Calculated properties

tetragonal lead titanate, +0.8% biaxial strain in the (001) plane by DFT-LDA => energy relative to the unstrained cell 1.299 meV/atom, mean in-plane stress, positive in tension 2.260 GPa
Ga$_{4}$NP$_{3}$ (#115), +6.75% shear strain between [100] and [001] by GGA-PBE => energy relative to the unstrained cell 18.11 meV/atom, shear stress 4.688 GPa
ZnCuCdTe$_{3}$ (#44), +1% uniaxial strain along [010] by PET-MAD-S 1.6 (machine-learned potential) => energy relative to the unstrained cell 0.366 meV/atom, uniaxial stress, positive in tension 0.408 GPa
ZrHf (#187), -1.5% biaxial strain in the (0001) plane by GGA-PBEsol (remark: doubtful) => energy relative to the unstrained cell 5.428 meV/atom
NbTaK$_{2}$O$_{6}$ (#123), +1.5% uniaxial strain along [100] by DFT-LDA => energy relative to the unstrained cell 3.678 meV/atom, uniaxial stress, positive in tension 6.235 GPa
Pt$_{6}$RhIr (#187), -3.6% biaxial strain in the (0001) plane by SevenNet-0 (machine-learned potential) => energy relative to the unstrained cell 52.18 meV/atom, mean in-plane stress, positive in tension -17.45 GPa
Sn3Ge3N8 (P-6), +3% biaxial strain in the (0001) plane, other dimensions held by GGA-PBE => energy relative to the unstrained cell 21.06 meV/atom, mean in-plane stress, positive in tension 7.740 GPa
CdTe (cadmium telluride) (#181), +2% uniaxial strain along [0001], other dimensions held by Stillinger-Weber (force field) => energy relative to the unstrained cell 1.699 meV/atom, uniaxial stress, positive in tension 0.870 GPa
Ni$_{5}$Co$_{2}$ (#71), -1% uniaxial strain along [100] by PET-OMat-S (machine-learned potential) => energy relative to the unstrained cell 0.937 meV/atom, uniaxial stress, positive in tension -2.857 GPa
Eu2STe (P4/mmm), +1% uniaxial strain along [001] by MACE-MPA-0 (machine-learned potential) => energy relative to the unstrained cell 0.906 meV/atom, uniaxial stress, positive in tension 0.933 GPa
Al$_{3}$Ni$_{3}$Zr$_{2}$Hf (#38), +4.5% biaxial strain in the (001) plane, other dimensions held by MACE-MPA-0 (machine-learned potential) => energy relative to the unstrained cell 54.29 meV/atom, mean in-plane stress, positive in tension 10.80 GPa
GaCsS$_{2}$-mC16, -2.4% biaxial strain in the (001) plane by RPBE => energy relative to the unstrained cell 2.467 meV/atom, mean in-plane stress, positive in tension -0.481 GPa
Sc4AlN5 (R-3m), +1% biaxial strain in the (0001) plane by MACE-MPA-0+D3(BJ) (machine-learned potential) => energy relative to the unstrained cell 3.506 meV/atom, mean in-plane stress, positive in tension 5.159 GPa
Na2TeO3 (Pma2), +1.5% uniaxial strain along [100] by RPBE (remark: doubtful: it includes the strain energy of another functional's geometry) => energy relative to the unstrained cell -3.800 meV/atom
ZrGe2SiO8 (Cmmm), +1.6% biaxial strain in the (001) plane by GGA-PBE => energy relative to the unstrained cell 4.918 meV/atom, mean in-plane stress, positive in tension 4.904 GPa
AlGaSb$_{2}$ (#8), +1.2% uniaxial strain along [100] by PET-OMAD-S (machine-learned potential) => energy relative to the unstrained cell 1.015 meV/atom, uniaxial stress, positive in tension 0.961 GPa